First-principles data

1. AsBaCu (P2_13): PBEsol lowest zone-center optical phonon frequency (negative if imaginary) 65.64 cm-1